## NbAu$_3$Se$_3$Te [R3m, No. 160]
r2SCAN meta-GGA results
lowest optical phonon frequency at Γ (imaginary shown as negative): 29.19 cm^-1
average high-frequency dielectric constant: 8.276
direction-averaged n(0): 2.877

## NbBSe [R-3m], +1.5% uniaxial strain along [1-100]
optB88-vdW results
DOS within ~0.2 eV of E$_F$: 0.228 states/eV per atom

## SnZnCu$_2$S$_4$ [I-42m, No. 121]
r²SCANh+SOC results
calculated band gap E$_g$: 0.98 eV

## Ga$_4$PAsSb$_2$ [Pmm2, No. 25], uniaxial strain ε = +0.75% along [010]
r2SCAN meta-GGA results
lowest optical phonon frequency at Γ (imaginary shown as negative): 59.30 cm^-1

## BiAu$_2$In [Pm, No. 6], at 2 gigapascals
DFT-LDA results
DOS within ~0.2 eV of E$_F$: 0.388 states/eV per atom
Fermi velocity averaged over the Fermi surface: 9.496 10⁵ m/s

## NbRu2 [P63/mmc], on the lattice of MoRu2
HSE06 hybrid DFT results
calculated band gap E$_g$: 0.00 eV

## CaYRh2 [Cmmm]
DFT (PBEsol) results
DOS within ~0.4 eV of E$_F$: 0.408 states/eV per atom

## AlCuNiTa [F-43m, No. 216]
mBEEF results
volume per atom: 13.2 A^3/atom